hydroxylated monoclinic HfO2(-111), with 2.3 terminal OH, 2.3 bridging OH and 2.3 H2O per nm², surface Hf atom (bonded to 6 O, and to O of the adsorbate; 1.9 Å below the adsorbate-free surface's top heavy atom) beside intact adsorbed HCOOH, coverage 0.76 per nm² by r2SCAN ΔSCF on r2SCAN+rVV10 geometries (remark: its lab check passed, but had no case like this; at best metastable, as a reacted form is lower; less sure for a transition metal in a compound) => Hf 4f7/2 CLS relative to the substrate component 0.32 eV, initial-state Hf 4f7/2 chemical shift referenced to the substrate signal 0.18 eV, final-state (screening) contribution to the Hf 4f7/2 binding energy shift from the substrate line 0.14 eV